{"formula": "α-quartz SiO2", "sg": "P3221", "case": "C on Si's site next to interstitial H, charge 0, spin 1/2, about C1 symmetry, nucleus: O with 1 C at 1.38 Å and 1 Si at 1.65 Å, 1.38 Å from the atom with the most spin", "xc": "r2SCAN on HSE06 geometries", "remark": "this charge is never the stable one", "eQV_zz/h at the ¹⁷O nucleus [MHz]": -8.98, "integrated spin magnetization in the atom's Voronoi volume [electrons]": 0.081}
{"formula": "isolated Ru adatom on one Ti layer pseudomorphic with Ta(110)", "xc": "r2SCAN+rVV10", "remark": "this method missed its lab check on metal adatoms; the added element's arrangement is assumed", "adatom adsorption energy E_ads (gas-phase atom as zero, negative if bound) [eV]": -6.539}
{"formula": "first transition state in the aqueous cleavage of the Si-O bond of Si(OSi(OH)3)2F-OSi(OH)3 (a cluster model of SiO2) by H3PO4", "case": "3 further explicit waters, etchant at 1 mol/L, associative path; at this point: Si-O forms", "xc": "B3LYP-D4/C-PCM", "interatomic distance r(Si-O) for the bond to the departing group [Å]": 1.624, "abs(ν_imag) [1/cm]": 76, "interatomic distance r(Si-O) for the developing bond [Å]": 2.285, "∠(forming bond, bond to LG) [degrees]": 80}
{"formula": "reaction CH2FCHF2(g) + e⁻ → CHF2⁺(g) + CH2F(g) + 2e⁻", "case": "parent molecule: 1,1,2-trifluoroethane", "xc": "B2GP-PLYP-D3(BJ)//ωB97X-D3(BJ)", "remark": "this method's mean absolute error is over its lab check's limit", "thermochemical threshold at 0 K [eV]": 12.59}
{"formula": "m-hafnium oxide", "case": "Ta in an interstitial position, N↑ − N↓ equivalent to 1 μB at q = 0 and 0 μB at q = -1", "xc": "DD-r2SCAN", "remark": "the host also self-traps holes; such values missed their lab check", "vertical optical emission energy, defect to valence band, charge -1 before capture [eV]": 4.96, "vertical optical ionization energy, hole to the valence band, initial charge state 0 [eV]": 6.23}
{"formula": "single gas-phase pair of neutral P and Re atoms", "case": "lowest-energy state found, with respect to the isolated atoms", "xc": "scalar-relativistic PBE0", "remark": "not checked against measurements; lacks spin-orbit coupling, which matters here", "V(r = 0.9 Å) [eV]": 194.1, "V(r = 1 Å) [eV]": 120.5, "V(r = 1.1 Å) [eV]": 75.76, "V(r = 1.2 Å) [eV]": 48.16, "V(r = 1.3 Å) [eV]": 29.85, "V(r = 1.4 Å) [eV]": 17.27}
{"formula": "Si(100)-(2×1), with one H on each dimer atom", "case": "reaction HfCp2Me2 → Hf(C5H5)2Me* + Me* (opening one of the surface's Si-Si bonds; HfCp2Me2 = bis(cyclopentadienyl)dimethylhafnium), 1.18 nm² cell, gas at 10 Pa", "xc": "transition-state theory on r2SCAN+rVV10", "remark": "this method missed its lab check on sticking probabilities; a lower path may exist; with estimated vibrations", "log10 A (s⁻¹), reaction from the adsorbed state, 250 °C": 11.3, "base-10 logarithm of the unimolecular rate constant from the adsorbed state in s⁻¹ at 250 °C": -9.3}
{"formula": "gaseous [La(NHMe)3]2", "xc": "PBE0-D3(BJ)", "shortest La–N bond distance between the central atom and a ligand [Å]": 2.273, "r_max(La–N), central atom to ligand [Å]": 2.534, "intrinsic atomic orbital partial charge on the central lanthanum [e]": 1.15, "Bader charge of the central La atom [e]": 2.05, "central atom–central atom distance [Å]": 3.896}
{"formula": "β-phase Si3N4(0001) with mixed surface termination, 6.0 NH2 plus 6.0 NH per nm²", "case": "etch step (*N)2(*NH)SiF + CHF3(g) → (*N)2SiF2 + *NH(CHF2) (CHF3 breaking the Si-N back bond (to *NH)), cell area 1.50 nm²", "xc": "r2SCAN+rVV10", "remark": "not checked against measurements", "E_ads before reaction (negative = bound) [eV]": -0.39, "energy of the product relative to the separated reactants [eV]": 2.68}
{"formula": "C2H4* → CH2CH* + H* on Co/Si-terminated CoSi(100)", "xc": "RPBE//rev-vdW-DF2", "remark": "not checked against measurements", "energy of reaction with all species adsorbed separately [eV]": 0.27}
{"formula": "reaction HfI* + H* → Hf* + HI* on Si-terminated HfSi(210) (axes b < c < a)", "xc": "rev-vdW-DF2", "remark": "this method missed its lab check; only an estimate, as no saddle converged", "Ea relative to separately adsorbed reactants [eV]": 2.65}
{"formula": "sinoite (disilicon dinitride oxide)", "case": "vacancy–vacancy defect pair (Va_O–Va_Si), charge 0, spin 1, about C1 symmetry, nucleus: Si with 1 O at 1.63 Å and 3 N at 1.69 to 1.74 Å, 1.69 Å from the atom with the most spin, the higher in isotropic coupling's size of 2 such", "xc": "PBEsol on HSE06 geometries", "remark": "the ground state is unsure", "integrated spin magnetization in the atom's Voronoi volume [electrons]": 0.009}